Computed values

| Compound | Symmetry | Method | Mean atomic volume [Å³ per atom] |
|---|---|---|---|
| La₂NiVO₆ | P6₃/mmc | r2SCAN+rVV10 | 12 |